tetragonal Al5IrRh4 (P4/mmm, #123), neutral Al vacancy (VAl) (site 2 of 3), 40-atom cell | HSE06 | mean density of states in a window of roughly ±0.4 eV centred on EF: 0.137 states/eV per atom
tetragonal SiW2 (I4/mcm, #140) | MS-PBEl | mean density of states in a window of roughly ±0.4 eV centred on EF: 0.578 states/eV per atom
rhombohedral PdRuSi4 (R-3m, #166), neutral Ru vacancy (VRu), 24-atom cell | PBEsol | mean density of states in a window of roughly ±0.4 eV centred on EF: 0.359 states/eV per atom
rhombohedral Ga6HfPt (R-3m, #166) | r²SCAN-L | mean density of states in a window of roughly ±0.4 eV centred on EF: 0.304 states/eV per atom
orthorhombic FeGaInO4 (Imma, #74), neutral Ga-on-Fe antisite (GaFe), 28-atom cell | r²SCAN+rVV10 | mean density of states in a window of roughly ±0.4 eV centred on EF: 0.141 states/eV per atom | spin polarisation near the Fermi level: -71.53 % | total spin moment per cell: 11.79 μB | largest atomic spin magnetic moment: 3.524 μB
rhombohedral GeIn4Se8Sn (R3m, #160), neutral Sn-on-In antisite (SnIn) (6-fold site), 28-atom cell | PBEsol | mean density of states in a window of roughly ±0.4 eV centred on EF: 0.282 states/eV per atom
monoclinic Sc4SeTe4 (C2/m, #12), I-on-Te substitution (ITe) (5-fold site), 1 in 12 | LDA | mean density of states in a window of roughly ±0.4 eV centred on EF: 0.498 states/eV per atom
Sr4RuFe3O12 (P4/mmm), neutral B interstitial, 40-atom cell | MS1 | mean density of states in a window of roughly ±0.4 eV centred on EF: 0.161 states/eV per atom | spin polarisation near the Fermi level: -37.27 % | total spin moment per cell: 28.88 μB | largest atomic spin magnetic moment: 3.951 μB
rhombohedral AgBa2Sr (R3m, #160), neutral interstitial H atom (H_i), 28-atom cell | vdW-DF-cx | mean density of states in a window of roughly ±0.4 eV centred on EF: 0.844 states/eV per atom
monoclinic NbSe2Te2W (Cm, #8), Bi-on-Se substitution (BiSe) (site 1 of 4), 25% Bi | rev-vdW-DF2 (remark: doubtful: the average over energy may be far from the value at the Fermi level itself, and can even change the other way) | mean density of states in a window of roughly ±0.4 eV centred on EF: 0.637 states/eV per atom
AlB2-type ScB2 (P6/mmm) | AM05 | mean density of states in a window of roughly ±0.4 eV centred on EF: 0.303 states/eV per atom
tetragonal NbTa5Ti2 (I4/mmm, #139), neutral Ta vacancy (VTa) (next to 8 Ta), 32-atom cell | PBEsol | mean density of states in a window of roughly ±0.4 eV centred on EF: 1.388 states/eV per atom
Sr2Ag4ZnAl3 (P-4m2) | r²SCAN+SOC | mean density of states in a window of roughly ±0.4 eV centred on EF: 0.514 states/eV per atom
Y4Au3Zn (Pmm2), neutral Y-on-Au antisite (site 2 of 3), 32-atom cell | SG4 | mean density of states in a window of roughly ±0.4 eV centred on EF: 0.912 states/eV per atom
trigonal Pd2SbTe3 (P-3, #147), neutral Pd-on-Sb antisite (PdSb), 36-atom cell | HSE06 | mean density of states in a window of roughly ±0.4 eV centred on EF: 0.362 states/eV per atom
Sc2PAs (P63/mmc), neutral Sc vacancy, 32-atom cell | r2SCAN | mean density of states in a window of roughly ±0.4 eV centred on EF: 0.272 states/eV per atom
trigonal Si5Yb3 (P31m, #157) | PBEsol | mean density of states in a window of roughly ±0.4 eV centred on EF: 3.202 states/eV per atom
tetragonal Al3Ti (I4/mmm, #139) | HSE06 | mean density of states in a window of roughly ±0.4 eV centred on EF: 0.284 states/eV per atom
tetragonal Cr2Rh3 (I4/mmm, #139) | MS-PBEl | mean density of states in a window of roughly ±0.4 eV centred on EF: 0.968 states/eV per atom
hexagonal B6NbSc2 (P6/mmm, #191), neutral Sc vacancy (VSc), 27-atom cell | r2SCAN | mean density of states in a window of roughly ±0.4 eV centred on EF: 0.194 states/eV per atom
Y2AgGa9 (P4/mmm), neutral H interstitial, 24-atom cell | BEEF-vdW | mean density of states in a window of roughly ±0.4 eV centred on EF: 0.331 states/eV per atom
Ti3Ni (P4/mmm) | r2SCAN | mean density of states in a window of roughly ±0.4 eV centred on EF: 1.127 states/eV per atom
hexagonal Ga4Pd2Sc3 (P-6, #174) | PBEsol | mean density of states in a window of roughly ±0.4 eV centred on EF: 0.388 states/eV per atom
tetragonal Al3Cu2Ir (P4/mmm, #123) | LDA | mean density of states in a window of roughly ±0.4 eV centred on EF: 0.319 states/eV per atom